Calculated properties

At the PBEsol+DMFT level, Cu2Fe (P21/m) (+3% shear strain between [100] and [010]) (remark: not the ground state) shows a maximum PM-phase persistent d-shell moment of 2.213 Bohr magnetons and a largest instantaneous d-shell moment m_inst of 2.535 Bohr magnetons.

At the PBEsol+DMFT level, RhSbS (Pmn21) shows a maximum PM-phase persistent d-shell moment of 0.000 Bohr magnetons and a largest instantaneous d-shell moment m_inst of 1.160 Bohr magnetons.

According to PBEsol+DMFT, Fe6GaGe (P4/mmm) (-1.5% biaxial strain in the (001) plane) has a maximum PM-phase persistent d-shell moment of 1.642 Bohr magnetons and a largest instantaneous d-shell moment m_inst of 2.240 Bohr magnetons.

At the PBEsol+DMFT level, Au3Fe2Ir4 (C2/m) shows a maximum PM-phase persistent d-shell moment of 2.479 Bohr magnetons and a largest instantaneous d-shell moment m_inst of 2.736 Bohr magnetons.

According to PBEsol+DMFT, Hf4NiP (P4/mcc) has a maximum PM-phase persistent d-shell moment of 0.043 Bohr magnetons, a largest instantaneous d-shell moment m_inst of 1.061 Bohr magnetons and a quasiparticle mass renormalisation of 1.021.

At the PBEsol+DMFT level, Pd5Si (C2/m) shows a maximum PM-phase persistent d-shell moment of 0.021 Bohr magnetons, a largest instantaneous d-shell moment m_inst of 0.690 Bohr magnetons and a quasiparticle mass renormalisation of 1.051.

According to PBEsol+DMFT, MgMn4S3Se2 (R3m) (on the lattice of MgCd4S3Se2) has a maximum PM-phase persistent d-shell moment of 4.842 Bohr magnetons and a largest instantaneous d-shell moment m_inst of 4.858 Bohr magnetons.

At the PBEsol+DMFT level, CoRh2 (C2/m) (+1.5% uniaxial strain along [010], other dimensions held) shows a maximum PM-phase persistent d-shell moment of 1.012 Bohr magnetons, a largest instantaneous d-shell moment m_inst of 1.750 Bohr magnetons and a quasiparticle mass renormalisation of 1.957.